When Ba3SiS5 (space group Pnma) is calculated with r²SCAN+rVV10, the average Ba Bader charge is 1.50 e, the average Si Bader charge is 2.73 e and the average S Bader charge is -1.44 e.
When TiRh4Zn2Ge (space group P4/mmm) is calculated with DFT (r2SCAN), the average Ti Bader charge is 1.55 e, the average Rh Bader charge is -0.70 e, the average Zn Bader charge is 0.41 e and the average Ge Bader charge is 0.42 e.